Calculated properties

| Formula | Symmetry | Case | Functional | Remark | Mean defect-induced phonon scattering rate at 2 THz [ns⁻¹] | Mean defect-induced phonon scattering rate at 3 THz [ns⁻¹] | Mean defect-induced phonon scattering rate at 4 THz [ns⁻¹] | Mean defect-induced phonon scattering rate at 6 THz [ns⁻¹] | Mean defect-induced phonon scattering rate at 8 THz [ns⁻¹] | Mean defect-induced phonon scattering rate at 12 THz [ns⁻¹] |
|---|---|---|---|---|---|---|---|---|---|---|
| 4H-SiC | P63mc | Mg on C's site, 4H polytype, quasi-cubic (k) C site, neutral, Mg relaxed off the site, like an interstitial beside a vacancy, 1e20 defects/cm³ | HSE06 (partly with r2SCAN force constants) + T-matrix and Boltzmann transport | the same calculation in r2SCAN missed its lab check; from a small supercell, whose images affect the defect strongly | 0.69 | 4.5 | 22 | 270 | 230 | 220 |